Calculated properties

1. SiO2 on Si3N4, O atom (bonded to 2 Si at 1.64 to 1.65 Å with an angle of 115°; 4.7 Å from the defect's centre; 1.4 Å into the amorphous SiO2 from the interface) at an O vacancy (charge 0; 5.2 Å into the amorphous SiO2 from the interface) in a stack: hybrid DFT (HSE06) (remark: one small model of the interface) ground-state IAO charge of O -0.89 e
2. a-HfO2/a-InGaZnO4 stack, O atom (bonded to 1 H at 0.98 Å and 2 Ga at 1.86 to 1.90 Å; bonded to the added H; 4.2 Å into the amorphous InGaZnO4 from the interface) at a Ga vacancy with added 2 H (charge +2; spin moment 1 μB; 2.3 Å into the amorphous InGaZnO4 from the interface) in a stack: hybrid DFT (HSE06) (remark: one small model of the interface; includes a wider rearrangement of the stack; atoms move off their sites) ground-state IAO charge of O -0.71 e